Computed values

According to r2SCAN+U, PrCrTeO6 (P-31c) has an O c-axis RMS displacement at 298 K of 0.086 angstrom and a 298 K rms displacement ⟨u_⊥c²⟩^(1/2) of oxygen atoms of 0.081 angstrom. According to r²SCAN, AlNi2Zr2Sb (I-42d, no. 122) has a Sb c-axis RMS displacement at 298 K of 0.065 angstrom and a 298 K rms displacement ⟨u_⊥c²⟩^(1/2) of antimony atoms of 0.062 angstrom. According to r2SCAN+rVV10, cryolite-type YNa3Cl6 has an rms vibrational amplitude of Cl in the a direction at 298 K of 0.168 angstrom, a root-mean-square displacement of chlorine atoms along b at 298 K of 0.160 angstrom and a Cl c-axis RMS displacement at 298 K of 0.179 angstrom. According to r²SCAN, MgAlF5·2H2O (Imma, no. 74) has an rms vibrational amplitude of F in the a direction at 298 K of 0.089 angstrom, a root-mean-square displacement of fluorine atoms along b at 298 K of 0.102 angstrom and a F c-axis RMS displacement at 298 K of 0.108 angstrom. According to r2SCAN+U, NbCoBa4O8 (Cmmm, no. 65) has an rms vibrational amplitude of Ba in the a direction at 298 K of 0.086 angstrom, a root-mean-square displacement of barium atoms along b at 298 K of 0.074 angstrom, a Ba c-axis RMS displacement at 298 K of 0.086 angstrom, an rms vibrational amplitude of Co in the a direction at 298 K of 0.072 angstrom, a root-mean-square displacement of cobalt atoms along b at 298 K of 0.071 angstrom and a Co c-axis RMS displacement at 298 K of 0.072 angstrom. At the r²SCAN level, Nb2Y5O12 (C2/m, no. 12) shows an rms vibrational amplitude of O in the a direction at 298 K of 0.080 angstrom, a root-mean-square displacement of oxygen atoms along b at 298 K of 0.075 angstrom and an O c-axis RMS displacement at 298 K of 0.080 angstrom. According to r²SCAN, PtCu4O5 (P2/m, no. 10) has an rms vibrational amplitude of Cu in the a direction at 298 K of 0.083 angstrom, a root-mean-square displacement of copper atoms along b at 298 K of 0.068 angstrom, a Cu c-axis RMS displacement at 298 K of 0.083 angstrom, an rms vibrational amplitude of Pt in the a direction at 298 K of 0.069 angstrom, a root-mean-square displacement of platinum atoms along b at 298 K of 0.062 angstrom and a Pt c-axis RMS displacement at 298 K of 0.070 angstrom. According to r2SCAN+U, Ta2MnBa3O9 (P-3m1, no. 164) has a Ba c-axis RMS displacement at 298 K of 0.080 angstrom, a 298 K rms displacement ⟨u_⊥c²⟩^(1/2) of barium atoms of 0.080 angstrom, a Mn c-axis RMS displacement at 298 K of 0.071 angstrom, a 298 K rms displacement ⟨u_⊥c²⟩^(1/2) of manganese atoms of 0.071 angstrom, a Ta c-axis RMS displacement at 298 K of 0.053 angstrom and a 298 K rms displacement ⟨u_⊥c²⟩^(1/2) of tantalum atoms of 0.056 angstrom. According to r²SCAN, WNa3KO5 (C2/m, no. 12) has an rms vibrational amplitude of W in the a direction at 298 K of 0.074 angstrom, a root-mean-square displacement of tungsten atoms along b at 298 K of 0.083 angstrom, a W c-axis RMS displacement at 298 K of 0.079 angstrom, an rms vibrational amplitude of O in the a direction at 298 K of 0.093 angstrom, a root-mean-square displacement of oxygen atoms along b at 298 K of 0.112 angstrom and an O c-axis RMS displacement at 298 K of 0.109 angstrom. According to r²SCAN, RuScSbO6 (P4_2nm, no. 102) has a Sc c-axis RMS displacement at 298 K of 0.059 angstrom, a 298 K rms displacement ⟨u_⊥c²⟩^(1/2) of scandium atoms of 0.066 angstrom, a Ru c-axis RMS displacement at 298 K of 0.047 angstrom, a 298 K rms displacement ⟨u_⊥c²⟩^(1/2) of ruthenium atoms of 0.051 angstrom, a Sb c-axis RMS displacement at 298 K of 0.049 angstrom and a 298 K rms displacement ⟨u_⊥c²⟩^(1/2) of antimony atoms of 0.053 angstrom. According to r²SCAN, BaNO3Cl (Pnma, no. 62) has an rms vibrational amplitude of Ba in the a direction at 298 K of 0.127 angstrom, a root-mean-square displacement of barium atoms along b at 298 K of 0.112 angstrom, a Ba c-axis RMS displacement at 298 K of 0.120 angstrom, an rms vibrational amplitude of N in the a direction at 298 K of 0.118 angstrom, a root-mean-square displacement of nitrogen atoms along b at 298 K of 0.122 angstrom and a N c-axis RMS displacement at 298 K of 0.122 angstrom. According to r²SCAN, ZnBa3Sb2O9 (P-3m1, no. 164) has a Ba c-axis RMS displacement at 298 K of 0.073 angstrom, a 298 K rms displacement ⟨u_⊥c²⟩^(1/2) of barium atoms of 0.073 angstrom, a Zn c-axis RMS displacement at 298 K of 0.079 angstrom, a 298 K rms displacement ⟨u_⊥c²⟩^(1/2) of zinc atoms of 0.078 angstrom, a Sb c-axis RMS displacement at 298 K of 0.051 angstrom and a 298 K rms displacement ⟨u_⊥c²⟩^(1/2) of antimony atoms of 0.054 angstrom. According to r²SCAN, β-Nb2C has a Nb c-axis RMS displacement at 298 K of 0.054 angstrom, a 298 K rms displacement ⟨u_⊥c²⟩^(1/2) of niobium atoms of 0.054 angstrom, a C c-axis RMS displacement at 298 K of 0.063 angstrom and a 298 K rms displacement ⟨u_⊥c²⟩^(1/2) of carbon atoms of 0.061 angstrom. At the r²SCAN level, MnCuNaSe2 (P3m1, no. 156) shows a Se c-axis RMS displacement at 298 K of 0.116 angstrom and a 298 K rms displacement ⟨u_⊥c²⟩^(1/2) of selenium atoms of 0.109 angstrom. According to r²SCAN, Sr2YOsO6 (P21/c) has an rms vibrational amplitude of Os in the a direction at 298 K of 0.051 angstrom, a root-mean-square displacement of osmium atoms along b at 298 K of 0.051 angstrom, an Os c-axis RMS displacement at 298 K of 0.052 angstrom, an rms vibrational amplitude of O in the a direction at 298 K of 0.087 angstrom, a root-mean-square displacement of oxygen atoms along b at 298 K of 0.091 angstrom and an O c-axis RMS displacement at 298 K of 0.089 angstrom. At the r²SCAN level, TaPd5Cu2 (I4/mmm) shows a Ta c-axis RMS displacement at 298 K of 0.073 angstrom, a 298 K rms displacement ⟨u_⊥c²⟩^(1/2) of tantalum atoms of 0.065 angstrom, a Pd c-axis RMS displacement at 298 K of 0.074 angstrom, a 298 K rms displacement ⟨u_⊥c²⟩^(1/2) of palladium atoms of 0.068 angstrom, a Cu c-axis RMS displacement at 298 K of 0.073 angstrom and a 298 K rms displacement ⟨u_⊥c²⟩^(1/2) of copper atoms of 0.086 angstrom. According to r²SCAN, NaYMgWO6 (P21) has an rms vibrational amplitude of O in the a direction at 298 K of 0.079 angstrom, a root-mean-square displacement of oxygen atoms along b at 298 K of 0.079 angstrom and an O c-axis RMS displacement at 298 K of 0.079 angstrom. According to r²SCAN, Cu2ZnGeSe4 (I-4) has a Cu c-axis RMS displacement at 298 K of 0.126 angstrom, a 298 K rms displacement ⟨u_⊥c²⟩^(1/2) of copper atoms of 0.127 angstrom, a Zn c-axis RMS displacement at 298 K of 0.113 angstrom, a 298 K rms displacement ⟨u_⊥c²⟩^(1/2) of zinc atoms of 0.115 angstrom, a Ge c-axis RMS displacement at 298 K of 0.090 angstrom and a 298 K rms displacement ⟨u_⊥c²⟩^(1/2) of germanium atoms of 0.092 angstrom. According to r²SCAN, LiGe2N3 (Cmc2_1, no. 36) has an rms vibrational amplitude of N in the a direction at 298 K of 0.068 angstrom, a root-mean-square displacement of nitrogen atoms along b at 298 K of 0.067 angstrom and a N c-axis RMS displacement at 298 K of 0.067 angstrom. According to r2SCAN+U, La2CuFeO6 (R-3) has a La c-axis RMS displacement at 298 K of 0.078 angstrom, a 298 K rms displacement ⟨u_⊥c²⟩^(1/2) of lanthanum atoms of 0.072 angstrom, a Cu c-axis RMS displacement at 298 K of 0.057 angstrom, a 298 K rms displacement ⟨u_⊥c²⟩^(1/2) of copper atoms of 0.056 angstrom, a Fe c-axis RMS displacement at 298 K of 0.059 angstrom and a 298 K rms displacement ⟨u_⊥c²⟩^(1/2) of iron atoms of 0.059 angstrom. At the r²SCAN level, V2O2CN2 (P-3m1, no. 164) shows a V c-axis RMS displacement at 298 K of 0.060 angstrom, a 298 K rms displacement ⟨u_⊥c²⟩^(1/2) of vanadium atoms of 0.065 angstrom, a C c-axis RMS displacement at 298 K of 0.064 angstrom, a 298 K rms displacement ⟨u_⊥c²⟩^(1/2) of carbon atoms of 0.084 angstrom, an O c-axis RMS displacement at 298 K of 0.067 angstrom and a 298 K rms displacement ⟨u_⊥c²⟩^(1/2) of oxygen atoms of 0.071 angstrom. At the r²SCAN level, LuPrO3 perovskite shows an rms vibrational amplitude of O in the a direction at 298 K of 0.086 angstrom, a root-mean-square displacement of oxygen atoms along b at 298 K of 0.100 angstrom and an O c-axis RMS displacement at 298 K of 0.088 angstrom. At the r2SCAN+U+rVV10 level, FeBr2·4H2O (P21/c) shows an rms vibrational amplitude of H in the a direction at 298 K of 0.228 angstrom, a root-mean-square displacement of hydrogen atoms along b at 298 K of 0.249 angstrom, a H c-axis RMS displacement at 298 K of 0.197 angstrom, an rms vibrational amplitude of Br in the a direction at 298 K of 0.137 angstrom, a root-mean-square displacement of bromine atoms along b at 298 K of 0.169 angstrom and a Br c-axis RMS displacement at 298 K of 0.156 angstrom. At the r²SCAN level, AgYSeS (Cmm2, no. 35) shows an rms vibrational amplitude of Se in the a direction at 298 K of 0.118 angstrom, a root-mean-square displacement of selenium atoms along b at 298 K of 0.084 angstrom, a Se c-axis RMS displacement at 298 K of 0.098 angstrom, an rms vibrational amplitude of S in the a direction at 298 K of 0.085 angstrom, a root-mean-square displacement of sulfur atoms along b at 298 K of 0.114 angstrom and a S c-axis RMS displacement at 298 K of 0.100 angstrom.